* rhombohedral Ti$_5$Nb$_2$C$_3$N$_4$ (R3m): DFT (LDA) density of states within about 0.4 eV of the Fermi level 0.346 states/eV per atom
* orthorhombic Ti$_3$VCN (Imm2): PET-OMAD-S (machine-learned potential) lowest optical phonon at the zone centre (negative if imaginary) 206.9 cm⁻¹